Computed values

| Crystal | Symmetry | Case | Theory | Electron work function [eV] |
|---|---|---|---|---|
| tetragonal Ir₈Ni | #139 | (411) slab, NSP calculation | r2SCAN meta-GGA | 5.38 |
| trigonal VNiTe₂ | #164 | (0001) slab | r2SCAN meta-GGA | 4.88 |
| orthorhombic ZnNiY | #62 | (102) slab, NSP calculation | r2SCAN meta-GGA | 3.37 |
| orthorhombic NiNbB₂ | #62 | (102) slab, NSP calculation | r2SCAN meta-GGA | 3.71 |
| monoclinic Zr₆CN₂ | #12 | (110) slab | r2SCAN meta-GGA | 3.04 |
| rhombohedral Ga₂CuLi₂ | #166 | (011̄2) slab | r2SCAN meta-GGA | 3.28 |
| orthorhombic Fe₂PrGeC | #63 | (112) slab | r2SCAN meta-GGA | 3.72 |
| Hf6CN2 | C2/m | (110) surface | r2SCAN meta-GGA | 3.25 |